{"compound": "hydroxylated monoclinic ZrO2(-111), with 4.5 bridging OH per nm²", "system": "reaction O-Zr(OtBu)3* + H2O → O-Zr(OH)(OtBu)2* + tBuOH (co-reactant's ligand exchange; following O-H* + Zr(OtBu)4 → O-Zr(OtBu)3* + tBuOH; the grafted Zr is bonded to two O of the surface), 1.33 nm² cell", "method": "r²SCAN+rVV10", "remark": "charges from the smooth valence density", "net Bader charge of the reacting H at the TS [e]": 0.65}